- BiSbSe2Te, two-dimensional crystal: optB86b-vdW CBM depth below vacuum 4.9 eV
- Re3Te2Se2Br, two-dimensional crystal: GGA-PBE CBM depth below vacuum 5.0 eV